* Sr3ScIn4 in P4/mmm: DFT (r2SCAN) absorption of a small sphere in water (400 to 700 nm) 25 μm²/μm³, absorption of a small sphere in water (700 to 1350 nm) 6.8 μm²/μm³
* MgAg₃Ga₃ in R-3: DFT (r2SCAN) absorption of a small sphere in water (400 to 700 nm) 10 μm²/μm³, absorption of a small sphere in water (700 to 1350 nm) 6.0 μm²/μm³
* Pd14AgBi in P4/mmm: DFT (r2SCAN) absorption of a small sphere in water (400 to 700 nm) 17 μm²/μm³, absorption of a small sphere in water (700 to 1350 nm) 3.4 μm²/μm³
* Sr2Ru5Ga9 in I4/mmm: DFT (r2SCAN) absorption of a small sphere in water (400 to 700 nm) 14 μm²/μm³, absorption of a small sphere in water (700 to 1350 nm) 4.2 μm²/μm³
* AgCu2AlSe4 in I-42m: DFT (r2SCAN) absorption of a small sphere in water (400 to 700 nm) 6.6 μm²/μm³, absorption of a small sphere in water (700 to 1350 nm) 35 μm²/μm³
* TiTa3Ga2C2 in P3m1: DFT (r2SCAN) absorption of a small sphere in water (400 to 700 nm) 12 μm²/μm³, absorption of a small sphere in water (700 to 1350 nm) 5.3 μm²/μm³
* La₂YIr₉ in R-3m: DFT (r2SCAN) absorption of a small sphere in water (400 to 700 nm) 11 μm²/μm³, absorption of a small sphere in water (700 to 1350 nm) 3.3 μm²/μm³
* MnPdAu2 in I-4m2: DFT (r2SCAN) absorption of a small sphere in water (400 to 700 nm) 17 μm²/μm³, absorption of a small sphere in water (700 to 1350 nm) 6.6 μm²/μm³
* La₃MgPd₁₂ in P4/mmm: DFT (r2SCAN) absorption of a small sphere in water (400 to 700 nm) 11 μm²/μm³, absorption of a small sphere in water (700 to 1350 nm) 6.2 μm²/μm³
* Hf4NbC5 in I4/m: DFT (r2SCAN) absorption of a small sphere in water (400 to 700 nm) 12 μm²/μm³, absorption of a small sphere in water (700 to 1350 nm) 9.4 μm²/μm³
* TiTe in P6₃/mmc: DFT (r2SCAN) absorption of a small sphere in water (400 to 700 nm) 16 μm²/μm³, absorption of a small sphere in water (700 to 1350 nm) 8.7 μm²/μm³
* Nb₂Pt₉Ga in P4/mmm: DFT (r2SCAN) absorption of a small sphere in water (400 to 700 nm) 7.1 μm²/μm³, absorption of a small sphere in water (700 to 1350 nm) 3.0 μm²/μm³
* Pd2Cu3Zn in C2/m: DFT (r2SCAN) absorption of a small sphere in water (400 to 700 nm) 23 μm²/μm³, absorption of a small sphere in water (700 to 1350 nm) 4.2 μm²/μm³
* TiNbAl₂ in I-4m2: DFT (r2SCAN) absorption of a small sphere in water (400 to 700 nm) 13 μm²/μm³, absorption of a small sphere in water (700 to 1350 nm) 5.0 μm²/μm³
* Fe₂RuSi in Pmmm: DFT (r2SCAN) absorption of a small sphere in water (400 to 700 nm) 12 μm²/μm³, absorption of a small sphere in water (700 to 1350 nm) 3.4 μm²/μm³
* Sc₄Au₅In in P4/mmm: DFT (r2SCAN) absorption of a small sphere in water (400 to 700 nm) 23 μm²/μm³, absorption of a small sphere in water (700 to 1350 nm) 5.8 μm²/μm³